Q: What does HSE06 on r²SCAN+rVV10 geometries give for In-doped zinc-blende GaN (41.7% of cations replaced) (stress-free, one quasi-random Ga28In20N48 cell) (remark: not checked against measurements)?
A: The VBM relative to wurtzite, aligned at the anions is 0.01 eV and the conduction-band offset relative to the wurtzite phase, aligned at the anions is -0.17 eV.

Q: What does r²SCAN+rVV10 give for In(CH3)3 adsorbed on the clean Cu2O(111) surface (coverage 0.81 per nm², intact) (remark: partly dissociated, with a bond stretched by over 18%; the surface is metastable, as it has a lower form)?
A: The net QTAIM charge of the adsorbate is 0.23 e and the adsorption-induced change in vacuum level, ΔE_vac is -0.56 eV.

Task: estimate the DD-PBE0 on HSE06 geometries result for an indium–vacancy defect pair (In_Zn–Vac_Zn) in wurtzite zinc(II) oxide (charge +1, spin 1, about Cs symmetry, nucleus: Zn with 4 O at 1.94 to 2.00 Å, 2.0 Å from the atom with the most spin, mean of 2 alike, the higher in isotropic coupling's size of 2 such).
Answer: CQ(⁶⁷Zn) 17.2 MHz and ∫(ρ↑ − ρ↓) dV over the atom's Voronoi cell 0.007 electrons

Task: estimate the PBEsol ΔSCF on r²SCAN+rVV10 geometries result for an O atom (in C2F3O2; bonded to C, and to Hf of the surface; one of 2 alike) of the adsorbed product of the step OH* + CF3COOH → O2CCF3* + H2O on hydroxylated monoclinic HfO2(-111), with 2.3 terminal OH and 2.3 bridging OH per nm² (coverage 0.76 per nm²) (remark: its lab check passed, but had no case like this; the product may have lower forms).
Answer: O 1s core-level binding energy (CLBE, from the surface's pre-adsorption vacuum level, aligned to one measured peak) 537.61 eV and O 1s binding energy shift relative to the substrate peak 2.26 eV